{"formula": "Li2WO6Te", "sg": "P2_1/c", "xc": "r2SCAN+rVV10", "theoretical band gap [eV]": 3.95}
{"formula": "Ga2Pd2Y", "sg": "P4/nmm", "case": "no spin", "xc": "r2SCAN", "energy of formation [eV per atom]": -0.84}
{"formula": "VBe8Sn3Si4P16", "sg": "I-4", "xc": "HSEsol", "energy of formation [eV per atom]": -0.34}
{"formula": "Zr5Ga2C3", "sg": "R-3m", "case": "(0001) surface", "xc": "r2SCAN", "surface energy [J/m²]": 2.00}
{"formula": "In5Mg2", "sg": "C2/c", "case": "(2 0 1) surface plane", "xc": "r2SCAN", "surface energy [J/m²]": 0.39}
{"formula": "CrRhAs", "sg": "P-62m", "case": "neutral Cr vacancy, Cr-rich", "xc": "r2SCAN", "defect formation energy [eV]": 0.50}
{"formula": "Sm2Ta3O8S2", "sg": "Pnnm", "xc": "r2SCAN", "energy of formation [eV per atom]": -3.07}
{"formula": "Zn4Ba3", "sg": "Cmcm", "xc": "r2SCAN+rVV10", "volume [Å³ per atom]": 29.9}
{"formula": "NiTi3C", "sg": "Cmcm", "xc": "r2SCAN", "net moment [μB per atom]": 0.00}
{"formula": "Ta3PrO9", "sg": "P2_1/m", "xc": "HSE06", "remark": "4f levels left out", "theoretical least direct gap [eV]": 4.92}
{"formula": "Zr3GaTe3", "sg": "P2_1/m", "xc": "r2SCAN", "energy of formation [eV per atom]": -0.92}
{"formula": "MnLiSiO4", "sg": "Cmcm", "xc": "r2SCAN", "theoretical band gap [eV]": 0.70}